beta-gallium oxide in C2/m, (Al_Ga–Ca_Ga) defect complex, charge 0, spin 1/2, on the Ga site with 6 O at a mean 2.00 Å and the Ga site with 6 O at a mean 2.00 Å, about C1 symmetry, nucleus: Ga with 4 O at 1.81 to 1.92 Å, 1.92 Å from the atom with the most spin / DD-PBE0 on HSE06 geometries (remark: the isotropic part lacks core polarization) / isotropic ⁶⁹Ga hyperfine coupling a -69.6 MHz / axial ⁶⁹Ga hyperfine coupling b (A∥ = a + 2b) 1.96 MHz
O_i defect in amorphous In-Ga-Zn oxide, cation ratio In:Ga:Zn = 2:1:2, site hosting a peroxide anion at net defect charge 0, cation–O distances 1.88 Å (Ga) and 2.24 Å (In) for one atom, 2.19 and 2.24 Å (both In) for the other, electron chemical potential at the CBM, ½O2 reference state / HSE06 (relaxed in HSE06) (remark: a learned potential made the glass; not checked against measurements, and a related check on crystals missed; one site in one model) / formation energy (charge 0) 0.96 eV
bare Ir(111), ordered monolayer of the phosphonic acid C10H6F17O3P (R-PO(OH)2 → RPO3H* + ½ H2, R = 1H,1H,2H,2H-perfluorodecyl), 2.62 molecules per nm², 1 per cell / BEEF-vdW on rev-vdW-DF2 geometries (remark: not checked against measurements; a thicker slab probably binds a little more strongly) / reaction energy per molecule (from the uncoated surface and the gas, negative if favourable) -1.38 eV
gaseous Mg(NH2)(NHtBu), name: amido(tert-butylamido)magnesium / binary-encounter-Bethe (BEB) theory on Hartree-Fock orbitals with an ωB97M-V threshold (remark: not checked against measurements) / total electron-impact ionization cross section at 50 eV 17.5 Å² / total electron-impact ionization cross section at 70 eV 18.5 Å² / total electron-impact ionization cross section at 100 eV 17.9 Å² / total electron-impact ionization cross section at 200 eV 14.1 Å² / total electron-impact ionization cross section at 500 eV 8.22 Å² / total electron-impact ionization cross section at 1000 eV 4.97 Å²
antiferrodistortive strontium titanate, point defect Tc_Ti, net magnetization 3 μB (q = 0), 2 μB (q = -1) / HISS (remark: depends on the cell's size; may include a distortion of the host itself; this method missed its lab check) / transition level above valence band (0/-1) 3.81 eV / transition level below conduction band (0/-1) 0.24 eV
amorphous Si2N2O with 1.7 NH2, 3.4 OH and 3.4 NH per nm², reaction NH2* + H2O → OH* + NH3 (surface group's replacement), slab area 1.18 nm² per cell / r2SCAN+rVV10 (remark: one patch of a glass that a learned potential made) / H-N distance at the transition state (a bond that the reaction forms) 1.25 Å / Si-O distance at the transition state (a bond that the reaction forms) 2.12 Å / O-H distance at the transition state (a bond that the reaction breaks) 1.27 Å / Si-N distance at the transition state (a bond that the reaction breaks) 1.82 Å / lower bound on the transition state's imaginary frequency 1057 cm-1
a-InZnO (In:Zn = 1:1), O atom (bonded to 3 In and 1 Zn; 3.36 Å from the defect) at an O vacancy (charge 0; the missing O was bonded to 3 In; nearest metals In at 2.0 Å, In at 2.3 Å, In at 2.6 Å, Zn at 3.2 Å and Zn at 3.3 Å) / DFT (r2SCAN) (remark: such values missed their lab check; a learned potential made the glass; it may ionize in a larger cell) / quadrupole coupling C_Q of ¹⁷O 1.63 MHz / field-gradient asymmetry η 0.18
(101) surface of α-cristobalite SiO2 with 4.9 Q³ silanols per nm², reaction O-Sn(iPr)(NMe2)2* + NH3 → O-Sn(iPr)(NH2)(NMe2)* + HNMe2 (co-reactant's ligand exchange; following O-H* + Sn(iPr)(NMe2)3 → O-Sn(iPr)(NMe2)2* + HNMe2; the grafted Sn is bonded to one O of the surface), slab area 1.63 nm² per cell / r2SCAN+rVV10 (remark: the saddle covers only part of the step) / change in the cell's outward dipole (at the transition state, from the surface before the step) 0.00 e Å
o-hafnium oxide in Pca21, (Al_Hf–Ti_Hf) defect complex, charge 0, spin 1/2, about C1 symmetry, nucleus: Hf with 7 O at 2.05 to 2.29 Å, 3.57 Å from the atom with the most spin / DD-PBE0 on HSE06 geometries (remark: a lower, rearranged state exists; the electron may be partly the host's own; the isotropic part lacks core polarization) / isotropic ¹⁷⁷Hf hyperfine coupling a -7.67 MHz / axial ¹⁷⁷Hf hyperfine coupling b (A∥ = a + 2b) 0.36 MHz
tetragonal (P42/nmc) ZrO2 with Sn on 6.25% of the cation sites, clamped to the polar phase's (111) plane at -2% biaxial strain, in its own lowest orientation, one quasi-random Zr30Sn2O64 cell / DFT (r2SCAN) (remark: not checked against measurements; the tetragonal cell has distorted in this method) / shortest edge of the pseudocubic cell 5.124 Å / middle edge of the pseudocubic cell 5.131 Å / longest edge of the pseudocubic cell 5.314 Å
gallium nitride, (Fe_Ga–Ge_Ga) defect complex, net magnetization 5 μB (q = +1), 4 μB (q = 0) / DD-r2SCAN (remark: such values missed their lab check) / relaxation energy (charge +1, from the geometry of charge 0) 0.57 eV / Huang Rhys factor (charge +1, from the geometry of charge 0) 8.1 / effective phonon energy (charge +1, along the +1/0 configuration coordinate) 65 meV / relaxation energy (charge 0, from the geometry of charge +1) 0.55 eV / Huang Rhys factor (charge 0, from the geometry of charge +1) 8.2 / effective phonon energy (charge 0, along the +1/0 configuration coordinate) 61 meV
F-covered monoclinic ZrO2(-111), 18.0 F atoms/nm², reaction Zr(hfac)2* + F* + Hhfac(g) → Zr(hfac)3* + HF(g) at a top Zr atom (originally bonded to 6 F; already out on the surface, 6.4 Å from its lattice site), for a reconstructed variant of the surface, lateral cell area 1.33 nm² / rev-vdW-DF2//r2SCAN+rVV10 (remark: not checked against measurements; crowded by its periodic images; the surface has many rebuilt forms, and lower ones may exist; the surface is metastable, as it has a lower form) / reaction energy of the ligand's uptake 0.26 eV
aqueous Sc-N scission with F⁻ as the etching species (Sc(OH)2(H2O)-NHSc(OH)2(H2O) cluster for ScN), 3 added explicit waters, c(etchant) = 1 mol/L, via initial addition of the new group to the metal / ωB97M-V/C-PCM//B3LYP-D4 (remark: this method missed its lab check; includes the metal's uptake of water; the metal may hold too few waters; forms with a further bridge, which can be much lower, were left out) / Gibbs energy of the reactant complex relative to the separated reactants (25 °C) -75.9 kJ/mol / Gibbs energy of the first transition state relative to the separated reactants (Sc-F forms, 25 °C) -46.8 kJ/mol / Gibbs energy of the product complex relative to the separated reactants (25 °C) -170.6 kJ/mol
hydroxylated wurtzite ZnO(10-10) with 3.0 terminal OH, 3.0 bridging OH and 3.0 H2O per nm², surface O atom (bonded to H, and to Si of the adsorbate; accepting an H bond from O, donating an H bond to Cl; 0.9 Å above the adsorbate-free surface's top heavy atom) beside reacted SiMe3Cl (split into C3H10OSi (with OH from the slab, with no bond to the surface) and Cl (on Zn)), surface concentration Γ = 0.75 nm⁻² / HSE06 ΔSCF on r2SCAN+rVV10 geometries (remark: its lab check passed, but had no case like this; other products may be lower) / core-level O 1s binding energy (from the vacuum level of the adsorbate-free surface, calibrated to one measured line) 536.89 eV / core-level O 1s binding-energy shift (relative to the substrate's own line) 1.94 eV
a Si dangling bond (backed by three C) near the interface of nitrided SiO2 on the polar faces of 4H-SiC, 0.7 Å into the 4H-SiC from interface 1, the Si face, (0001), of 4H-SiC against nitrided SiO2, total charge +1, reaction: Si-H → bare Si + H on a nearby anion / hybrid DFT (HSE06) (remark: one path at one site in one model; this method missed its lab check) / energy of the transition state relative to the neutral passivated site alone and a hole at the valence edge of 4H-SiC 1.36 eV / energy of the final state relative to the neutral passivated site alone and a hole at the valence edge of 4H-SiC 0.39 eV
monoclinic zirconia, (F_O–La_Zr) defect complex, charge +1, spin 1/2, on the O site with 3 Zr at a mean 2.09 Å, about C1 symmetry, nucleus: Zr with 7 O at 2.02 to 2.37 Å, 2.12 Å from the atom with the most spin / r2SCAN on HSE06 geometries (remark: a lower, rearranged state exists) / quadrupole coupling eQVzz/h of ⁹¹Zr -45.3 MHz / net spin on the atom (in its Voronoi cell) -0.013 electrons
the reaction ZrCpCl3* + AlI3* → ZrCpCl2* + AlClI3* on Al-terminated D023-ZrAl3(110) / optB88-vdW//rev-vdW-DF2 (remark: the same calculation in rev-vdW-DF2 missed its lab check; the saddle has no imaginary mode on a rigid slab; the saddle is mainly another motion than the bond's breaking; further bonds break past the saddle; the top lies below the separated reactants or products) / activation barrier from the separately adsorbed reactants 0.38 eV
supported Pt_5 cluster on a single layer of MoTe2, adsorbed without reacting with the surface / rev-vdW-DF2 (remark: the same calculation in r2SCAN+rVV10 missed its lab check) / energy of the heaped or upright form less the flat-lying form -0.70 eV
the reaction SiH4* → SiH3* + H* on Si-terminated tetragonal WSi2(112) precovered with 14.5 O per nm², 1.24 nm² cell / harmonic transition-state theory on rev-vdW-DF2 (remark: this method missed its lab check on clean surfaces' barriers; the surface itself rearranges; the layer has a lower arrangement that the search missed; the barrier may be too high, as the path starts above the reactants' lowest state; the layer rearranges into a higher form than its reference, and a lower one may exist; may include a further rebuilding of the surface) / log10 of the forward rate constant in s⁻¹ (200 °C) -10.7 / log10 of the forward rate constant in s⁻¹ (300 °C) -6.7 / log10 of the forward rate constant in s⁻¹ (400 °C) -4.0
reaction Al(C2H5)(Cp)* → Al(C2H5)* + (Cp)* on Al-terminated NiAl(100) / harmonic transition-state theory on rev-vdW-DF2 (remark: this method missed its lab check on barriers) / log10 of the backward rate constant in s⁻¹ (300 °C, per site at unit coverages) 0.4
a-InGaO (In:Ga = 1:5), metal atom (of those within 4 Å) whose 1s level changes most at interstitial H (charge +1) / DFT (r2SCAN) (remark: such values missed their lab check, which had only other elements; a learned potential made the glass; some sites include a lasting rearrangement of the glass) / size of the quadrupole coupling C_Q of ¹¹⁵In (mean over 8 sites where that is In) 247 MHz / size of the quadrupole coupling C_Q of ¹¹⁵In (lowest of 8 sites where that is In) 188 MHz / size of the quadrupole coupling C_Q of ¹¹⁵In (highest of 8 sites where that is In) 357 MHz / scatter (1σ) of the size of the quadrupole coupling C_Q of ¹¹⁵In (over 8 sites where that is In) 55 MHz / size of the quadrupole coupling C_Q of ¹¹⁵In (mean over the 3 sites where it's bonded to 5 O) 225 MHz / size of the quadrupole coupling C_Q of ¹¹⁵In (mean over the 5 sites where it's bonded to 6 O) 260 MHz
pristine In0.5Ga0.5As(110), Ru atom (bonded to 4 O, and to As of the surface) of intact adsorbed RuO4, surface concentration Γ = 0.69 nm⁻² / r2SCAN+rVV10 (remark: the alloy is an ordered stand-in; a bond of the surface opens) / shortest bond length Ru-O 1.65 Å / longest bond length Ru-O 1.94 Å / bond length Ru-As (to the surface) 2.43 Å / height above the adsorbate-free surface's top heavy atom 0.7 Å
diffusion of the interstitial B along the (211) twin boundary in C11b MoSi2 / DFT (r2SCAN) (remark: not checked against measurements; some host atoms leave their sites in the lowest form) / migration barrier (along [1-20]) 1.18 eV / migration barrier (along [21-5]) 1.18 eV / migration barrier in the easiest direction minus the bulk's -0.97 eV / migration barrier in the easiest direction minus the bulk's, plus the segregation energy -2.17 eV
Lu on W's site in free-standing monolayer 2H-WS2 / hybrid DFT (HSE06) (remark: such values missed their lab check) / transition level above valence band (+1/0) -0.04 eV / transition level below conduction band (+1/0) 2.40 eV / transition level relative to the vacuum level (+1/0) -6.15 eV / transition level above valence band (0/-1) 0.99 eV / transition level below conduction band (0/-1) 1.37 eV / transition level relative to the vacuum level (0/-1) -5.12 eV
a-GaZnO (Ga:Zn = 1:1), O atom (neighbours Ga at 1.82 Å (which has 4 O), Ga at 1.84 Å (4 O), Zn at 2.08 Å (4 O); 2.6 Å from the defect) at an O vacancy with one H 2.5 Å away (charge -1; as H on metal; the missing O was bonded to 1 Ga and 2 Zn; the metals nearest to the vacant site are Ga at 1.6 Å, Zn at 1.7 Å, Zn at 2.2 Å, Ga at 2.9 Å and Ga at 3.3 Å) / r2SCAN ΔSCF (remark: not checked against measurements; a learned potential made the glass; metals trap two of the electrons; without the cell's charged background, about 0.2 eV higher per unit of positive charge) / core-level O 1s binding-energy shift (relative to its element's mean in the defect-free film) -0.19 eV
alpha-alumina in R-3c, point defect Ru_i, charge +3, spin 1/2, about C1 symmetry, nucleus: Al with 6 O at 1.85 to 1.99 Å, 3.37 Å from the atom with the most spin, the higher in isotropic coupling's size of 2 such / r2SCAN on HSE06 geometries (remark: the isotropic part lacks core polarization) / isotropic ²⁷Al hyperfine coupling a 9.85 MHz / axial ²⁷Al hyperfine coupling b (A∥ = a + 2b) 1.41 MHz
silicon, point defect Si_i, net magnetization 0 μB (q = 0), 1 μB (q = -1) / HSE06 + one-dimensional multiphonon theory (remark: such values missed their lab check badly, and real capture can be far faster) / direct multiphonon capture cross-section at 300 K (electron capture at charge 0) 1e-14 cm² / direct multiphonon capture cross-section at 150 K (electron capture at charge 0) 1.8e-14 cm² / direct multiphonon capture cross-section at 450 K (electron capture at charge 0) 7.1e-15 cm² / direct multiphonon capture coefficient at 300 K (electron capture at charge 0) 2.1e-07 cm³/s / activation energy of the capture cross-section near 300 K (electron capture at charge 0) -0.02 eV
AlAs (F-43m) at 6.25% Ge occupancy of the As site (1.4×10²¹ Ge atoms per cm³), neutral dopants in a periodic supercell, undoped r2SCAN lattice parameters, without SOC / LAK on r2SCAN geometries (remark: the same calculation in HSE06 missed its lab check) / calculated change in the band gap (undoped host with as many holes in jellium) 0.042 eV / optical effective mass (undoped host with as many holes in jellium) 0.598 m_e / unscreened plasma energy (undoped host with as many holes in jellium) 1.77 eV
gas-phase protolysis Pt(MeCp)(CH3)3 + (CH3)3CNH2 → Pt((CH3)3CNH)(MeCp)(CH3)2 + CH4 / r2SCAN-D4//ωB97X-D3(BJ) (remark: the same calculation in ωB97M-V missed its lab check on activation energies) / activation enthalpy at 298 K (from separated reactants, singlet path) 159.9 kJ/mol
V_O with added F near the a-Hf0.5Zr0.5O2/a-SiO2 interface, 1.2 Å from interface 1 on the amorphous Hf0.5Zr0.5O2 side / HISS (remark: one site in one model; a nearby site is lower; a lower state of another sort isn't counted; a lower structure may be missing; not checked against measurements) / passivation reaction energy (negative if exothermic) exchanging atoms with F2 molecules (Fermi level at mid-gap of amorphous Hf0.5Zr0.5O2) -4.78 eV / passivation reaction energy (negative if exothermic) from HF, releasing 1/2 H2 (Fermi level at mid-gap of amorphous Hf0.5Zr0.5O2) -1.74 eV
amorphous In-Ga-Zn oxide (In:Ga:Zn = 3:2:1), O atom (bonded to 2 Ga and 2 Zn at 1.88 to 2.37 Å), defect-free, quenched sample 6 / LAK on r2SCAN geometries (remark: such values missed their lab check; a learned potential made the glass) / quadrupole coupling C_Q of ¹⁷O 3.77 MHz
Pt(111)/w-Al0.67Sc0.33N(0001)/Pt(111) capacitor in short circuit, 8 cation planes thick, ordered alloy with zigzag chains of the rarer cation, fcc Pt strained to fit the film, single domain, with 1/3 O added for each outermost cation at its top interface, polarized toward the top interface / PBEsol with a finer k-mesh on r2SCAN+rVV10 geometries (remark: the same calculation in HSE06 missed its lab check; an interface reacted) / electron barrier (interface that the polarization points away from) 1.35 eV / electron barrier (interface that the polarization points toward) 0.72 eV / hole barrier (interface that the polarization points away from) 1.22 eV / hole barrier (interface that the polarization points toward) 1.84 eV